Relaxed structures from a DFT study of gaseous Se(NH2)(OtBu); name: amido(tert-butoxo)selenium

They can include metastable forms and fragments. An ion may have rearranged or come apart. Learned potentials proposed many of the starting structures.

The neutral form of Se(NH2)(OtBu) (4 C, 11 H, 1 N, 1 O and 1 Se atoms, singlet), relaxed in ωB97X-D3(BJ):
18
pbc="F F F"
Se 0.809 -2.238 -0.462
N 1.64 -2.466 1.12
H 2.092 -1.639 1.484
H 1.071 -2.923 1.82
C 0.754 0.81 0.601
C -0.404 0.281 -0.247
C -0.19 0.6 -1.727
C -1.733 0.852 0.244
O -0.564 -1.15 -0.069
H 0.616 0.532 1.657
H 1.717 0.411 0.245
H 0.803 1.908 0.535
H 0.752 0.16 -2.089
H -0.141 1.688 -1.885
H -1.02 0.196 -2.326
H -2.565 0.433 -0.342
H -1.746 1.949 0.139
H -1.892 0.597 1.302

The cation of Se(NH2)(OtBu) (4 C, 11 H, 1 N, 1 O and 1 Se atoms, charge +1, doublet), relaxed in ωB97X-D3(BJ):
18
pbc="F F F"
Se 1.15 -1.88 -0.259
N 1.292 -2.874 1.175
H 0.68 -2.659 1.956
H 1.611 -3.831 1.078
C 0.801 1.319 0.489
C -0.285 0.494 -0.186
C -0.16 0.471 -1.703
C -1.683 0.871 0.277
O -0.144 -0.929 0.325
H 0.722 1.253 1.584
H 1.809 0.997 0.179
H 0.689 2.374 0.2
H 0.856 0.193 -2.033
H -0.348 1.48 -2.098
H -0.896 -0.212 -2.153
H -2.439 0.221 -0.185
H -1.889 1.91 -0.018
H -1.765 0.8 1.371

The anion of Se(NH2)(OtBu) (4 C, 11 H, 1 N, 1 O and 1 Se atoms, charge -1, doublet), relaxed in ωB97X-D3(BJ):
18
pbc="F F F"
Se -0.308 2.868 -0.212
N 0.38 2.99 -1.941
H 1.309 2.583 -1.876
H -0.146 2.3 -2.469
C 0.742 -0.175 1.503
C -0.007 -0.446 0.177
C -1.524 -0.522 0.468
C 0.455 -1.815 -0.373
O 0.274 0.523 -0.764
H 0.559 -0.958 2.263
H 1.826 -0.118 1.304
H 0.43 0.8 1.911
H -1.778 -1.307 1.205
H -1.874 0.452 0.846
H -2.066 -0.727 -0.47
H 0.256 -2.644 0.333
H 1.537 -1.781 -0.583
H -0.067 -2.024 -1.322
